An O atom (neighbours Ga at 1.88 Å (which has 5 O), Zn at 1.90 Å (4 O), In at 2.27 Å (5 O), Zn at 2.28 Å (5 O)) in amorphous In-Ga-Zn-O (In:Ga:Zn = 2:3:1) (melt-quench model no. 1, without defects, 1 eV smearing, energy calibration from the experimental ZnO peak position) was studied in LAK with a full core hole on r²SCAN geometries (remark: such values missed their lab check; a learned potential made the glass), where its onset of the O K-edge absorption (where the cross-section reaches 0.25 Mb) equals 531.70 eV, its centroid of the O K-edge absorption (over 528 to 548 eV) equals 538.49 eV, its peak energy of the O K-edge absorption (1st of 3 peaks) equals 534.8 eV, its peak energy of the O K-edge absorption (2nd of 3 peaks) equals 537.3 eV and its peak energy of the O K-edge absorption (3rd of 3 peaks) equals 540.2 eV. Within LAK with a full core hole on r²SCAN geometries, an O atom (neighbours Ga at 1.88 Å (which has 4 O), In at 2.03 Å (5 O), In at 2.11 Å (3 O); 3.15 Å from the defect) at an O vacancy (charge 0; the missing O was bonded to 1 In and 2 Ga; nearest metals In at 1.6 Å, Ga at 1.6 Å, Ga at 2.5 Å, Ga at 3.3 Å and Ga at 3.6 Å) in low-density amorphous InGaZnO4 (4.75 g/cm³) (1 eV smearing, energy calibration from the experimental ZnO peak position) (remark: such values missed their lab check; a learned potential made the glass; includes a lasting rearrangement of the glass) is found to have an onset of the O K-edge absorption (where the cross-section reaches 0.25 Mb) of 531.31 eV, a centroid of the O K-edge absorption (over 528 to 548 eV) of 538.50 eV, a peak energy of the O K-edge absorption (1st of 4 peaks) of 533.6 eV, a peak energy of the O K-edge absorption (2nd of 4 peaks) of 536.6 eV, a peak energy of the O K-edge absorption (3rd of 4 peaks) of 541.5 eV and a peak energy of the O K-edge absorption (4th of 4 peaks) of 544.2 eV. An O atom (neighbours Ga at 1.84 Å (which has 4 O), Zn at 2.01 Å (3 O), Zn at 2.07 Å (4 O), In at 2.23 Å (6 O); 2.29 Å from the defect) at an O vacancy (charge +2; the missing O was bonded to 1 Ga and 2 Zn; nearest metals Zn at 2.0 Å, Ga at 2.4 Å, Zn at 2.7 Å, Zn at 2.8 Å and Ga at 3.3 Å) in amorphous In-Ga-Zn-O (In:Ga:Zn = 2:1:3) (1 eV smearing, energy calibration from the experimental ZnO peak position) was studied in r²SCAN with a full core hole (remark: such values missed their lab check; a learned potential made the glass; includes a lasting rearrangement of the glass), where its onset of the O K-edge absorption (where the cross-section reaches 0.25 Mb) equals 532.26 eV, its centroid of the O K-edge absorption (over 528 to 548 eV) equals 538.60 eV, its peak energy of the O K-edge absorption (1st of 2 peaks) equals 533.6 eV and its peak energy of the O K-edge absorption (2nd of 2 peaks) equals 537.6 eV. Within r²SCAN with a full core hole, an O atom (neighbours Ga at 1.86 Å (which has 4 O), Ga at 1.92 Å (5 O), In at 2.12 Å (5 O); 3.59 Å from the defect) at an O vacancy (charge 0; the missing O was bonded to 1 In and 2 Ga; nearest metals Ga at 1.5 Å, In at 1.8 Å, Ga at 2.3 Å, Ga at 3.2 Å and Ga at 3.4 Å) in amorphous In-Ga-O with In:Ga = 1:5 (1 eV smearing, energy calibration from the experimental ZnO peak position) (remark: such values missed their lab check; a learned potential made the glass) is found to have an onset of the O K-edge absorption (where the cross-section reaches 0.25 Mb) of 532.45 eV, a centroid of the O K-edge absorption (over 528 to 548 eV) of 538.64 eV, a peak energy of the O K-edge absorption (1st of 3 peaks) of 534.0 eV, a peak energy of the O K-edge absorption (2nd of 3 peaks) of 538.0 eV and a peak energy of the O K-edge absorption (3rd of 3 peaks) of 541.7 eV. An O atom (neighbours Zn at 1.83 Å (which has 4 O), Zn at 1.90 Å (4 O), Zn at 1.90 Å (4 O); 3.15 Å from the defect) at an O vacancy (charge 0; the missing O was bonded to 4 Zn; nearest metals Zn at 1.4 Å, Zn at 1.9 Å, Zn at 1.9 Å, Ga at 3.3 Å and Zn at 3.5 Å) in amorphous Ga-Zn-O with Ga:Zn = 1:5 (1 eV smearing, energy calibration from the experimental ZnO peak position) was studied in r²SCAN with a full core hole (remark: such values missed their lab check; a learned potential made the glass), where its onset of the O K-edge absorption (where the cross-section reaches 0.25 Mb) equals 531.79 eV, its centroid of the O K-edge absorption (over 528 to 548 eV) equals 538.66 eV, its peak energy of the O K-edge absorption (1st of 3 peaks) equals 533.5 eV, its peak energy of the O K-edge absorption (2nd of 3 peaks) equals 536.6 eV and its peak energy of the O K-edge absorption (3rd of 3 peaks) equals 546.0 eV. Within r²SCAN with half a core hole, an O atom (neighbours Zn at 2.04 Å (which has 4 O), Zn at 2.09 Å (4 O), In at 2.11 Å (5 O), In at 2.15 Å (6 O)) in amorphous In-Zn-O with In:Zn = 1:2 (melt-quench model no. 3, without defects, 1 eV smearing, energy calibration from the experimental ZnO peak position) (remark: such values missed their lab check; a learned potential made the glass) is found to have an onset of the O K-edge absorption (where the cross-section reaches 0.25 Mb) of 531.40 eV, a centroid of the O K-edge absorption (over 528 to 548 eV) of 538.52 eV, a peak energy of the O K-edge absorption (1st of 3 peaks) of 534.6 eV, a peak energy of the O K-edge absorption (2nd of 3 peaks) of 538.2 eV and a peak energy of the O K-edge absorption (3rd of 3 peaks) of 540.5 eV. Within r²SCAN with half a core hole, an O atom (neighbours Zn at 1.93 Å (which has 4 O), In at 2.10 Å (5 O), In at 2.18 Å (6 O), In at 2.22 Å (6 O)) in amorphous In-Ga-Zn-O (In:Ga:Zn = 3:1:1) (melt-quench model no. 5, without defects, 1 eV smearing, energy calibration from the experimental ZnO peak position) (remark: such values missed their lab check; a learned potential made the glass) is found to have an onset of the O K-edge absorption (where the cross-section reaches 0.25 Mb) of 531.94 eV, a centroid of the O K-edge absorption (over 528 to 548 eV) of 538.63 eV, a peak energy of the O K-edge absorption (1st of 4 peaks) of 533.9 eV, a peak energy of the O K-edge absorption (2nd of 4 peaks) of 536.2 eV, a peak energy of the O K-edge absorption (3rd of 4 peaks) of 537.9 eV and a peak energy of the O K-edge absorption (4th of 4 peaks) of 540.7 eV. An O atom (neighbours Ga at 1.92 Å (which has 4 O), Ga at 1.99 Å (4 O), In at 2.10 Å (5 O), Zn at 2.32 Å (4 O); 3.8 Å from the defect) at an O vacancy (charge +2; the missing O was bonded to 2 Ga and 1 Zn; nearest metals Zn at 1.9 Å, Ga at 2.2 Å, Zn at 2.5 Å, Zn at 2.6 Å and Ga at 2.9 Å) in amorphous In-Ga-Zn-O (In:Ga:Zn = 1:1:2) (1 eV smearing, energy calibration from the experimental ZnO peak position) was studied in LAK with a full core hole on r²SCAN geometries (remark: such values missed their lab check; a learned potential made the glass; includes a lasting rearrangement of the glass), where its onset of the O K-edge absorption (where the cross-section reaches 0.25 Mb) equals 532.24 eV, its centroid of the O K-edge absorption (over 528 to 548 eV) equals 538.27 eV, its peak energy of the O K-edge absorption (1st of 3 peaks) equals 535.6 eV, its peak energy of the O K-edge absorption (2nd of 3 peaks) equals 537.9 eV and its peak energy of the O K-edge absorption (3rd of 3 peaks) equals 543.5 eV. An O atom (neighbours Ga at 1.88 Å (which has 4 O), Ga at 2.01 Å (5 O), In at 2.16 Å (5 O), In at 2.45 Å (5 O); 1.63 Å from the defect) at an O vacancy (charge +2; the missing O was bonded to 2 In and 1 Ga; nearest metals In at 2.1 Å, Ga at 2.2 Å, In at 2.5 Å, In at 2.9 Å and In at 3.1 Å) in amorphous In-Ga-O with In:Ga = 1:2 (1 eV smearing, energy calibration from the experimental ZnO peak position) was studied in LAK with a full core hole on r²SCAN geometries (remark: such values missed their lab check; a learned potential made the glass; includes a lasting rearrangement of the glass), where its onset of the O K-edge absorption (where the cross-section reaches 0.25 Mb) equals 532.41 eV, its centroid of the O K-edge absorption (over 528 to 548 eV) equals 538.27 eV and its peak energy of the O K-edge absorption (the only peak) equals 535.3 eV. An O atom (of a hydroxyl; neighbours Zn at 2.03 Å (which has 4 O), In at 2.23 Å (5 O), In at 2.24 Å (6 O); H at 0.969 Å; 0.97 Å from the defect) at interstitial H (charge +1; as a hydroxyl; nearest metals Zn at 2.3 Å, In at 2.4 Å, In at 2.6 Å, In at 2.7 Å and In at 3.5 Å) in amorphous In-Ga-Zn oxide (In:Ga:Zn = 3:2:1) (1 eV broadening, energy scale calibrated to ZnO's measured peak) was studied in r²SCAN with a full core hole (remark: such values missed their lab check; a learned potential made the glass), where its onset of the O K-edge absorption (where the cross-section reaches 0.25 Mb) equals 533.21 eV, its centroid of the O K-edge absorption (over 528 to 548 eV) equals 539.31 eV, its peak energy of the O K-edge absorption (1st of 3 peaks) equals 534.6 eV, its peak energy of the O K-edge absorption (2nd of 3 peaks) equals 539.1 eV and its peak energy of the O K-edge absorption (3rd of 3 peaks) equals 541.5 eV. Within r²SCAN with a full core hole, an O atom (neighbours In at 2.02 Å (which has 4 O), In at 2.12 Å (6 O), In at 2.18 Å (6 O)) in amorphous In-Zn-O with In:Zn = 5:1 (melt-quench model no. 1, without defects, 1 eV smearing, energy calibration from the experimental ZnO peak position) (remark: such values missed their lab check; a learned potential made the glass) is found to have an onset of the O K-edge absorption (where the cross-section reaches 0.25 Mb) of 531.10 eV, a centroid of the O K-edge absorption (over 528 to 548 eV) of 538.25 eV, a peak energy of the O K-edge absorption (1st of 2 peaks) of 532.8 eV and a peak energy of the O K-edge absorption (2nd of 2 peaks) of 538.1 eV. Within LAK with a full core hole on r²SCAN geometries, an O atom (neighbours Ga at 1.91 Å (which has 5 O), Zn at 1.93 Å (4 O), Zn at 1.97 Å (5 O)) in amorphous In-Ga-Zn-O (In:Ga:Zn = 2:1:2) (melt-quench model no. 6, without defects, 1 eV smearing, energy calibration from the experimental ZnO peak position) (remark: such values missed their lab check; a learned potential made the glass) is found to have an onset of the O K-edge absorption (where the cross-section reaches 0.25 Mb) of 531.73 eV, a centroid of the O K-edge absorption (over 528 to 548 eV) of 538.50 eV, a peak energy of the O K-edge absorption (1st of 2 peaks) of 534.4 eV and a peak energy of the O K-edge absorption (2nd of 2 peaks) of 538.8 eV.